Computed values

We ran GW (G0W0 from r2SCAN) on monoclinic PdTeO3 (P2_1/m) and found that its theoretical direct gap Eg,dir is 2.116 eV.
When RbCl2F (P4/mmm) (+1% uniaxial strain along [100], other dimensions held) is calculated with DFT-HSE06, the theoretical VBM–CBM gap is 4.16 eV.
We ran DFT (LDA) on CsCl-type RuAl (remark: without LO-TO splitting) and found that its top zone-centre optical mode is 327 cm^-1.
When BaN2 (C2/c) is calculated with PBEsol+SOC, the DOS within ~0.2 eV of EF is 0.480 states/eV per atom.